Computed values

adsorbate-free Si₀.₅Ge₀.₅(001)-2×1, band of the symmetric C-H stretch of CH3 bonded to Si (one mode per cell) at the reacting site after the step SiH3CH3(g) → SiH2CH3* + H* (at the two atoms of one dimer (bare Si and bare Si)), 2.5 nm² cell; DFT (PBEsol) (remark: not checked against measurements; the product may have lower forms); infrared intensity (per cell, field normal to the surface) 0.0 km/mol
amorphous SiO₂ with a surface OH density of 4.1 nm⁻², band of the Si-O stretch of O bonded to Hf and Si (mixed with the C-C stretch of CH3 bonded to C; the higher in wavenumber of 2 such; 2 modes per cell) at the reacting site after the step O-H* + (O)2Hf(NEtMe)2* → (O)3Hf(NEtMe)* + HNEtMe (earlier: Hf(NEtMe)4 binds at O-H and loses NEtMe as HNEtMe, then the grafted group loses NEtMe as HNEtMe to another O-H), 1.5 nm² cell; rev-vdW-DF2 (remark: not checked against measurements; one small patch, and a learned potential made the glass; the product may have lower forms); infrared intensity (per cell, field normal to the surface) 290 km/mol